First-principles data

| Compound | Symmetry | Case | Method | Remark | Electron effective mass [m_e] |
|---|---|---|---|---|---|
| ordered In0.1Ga0.1Al0.8As0.4P0.6 | #6 | (001) in-plane biaxial strain of +1.5% | r²SCAN | doubtful | 0.34 |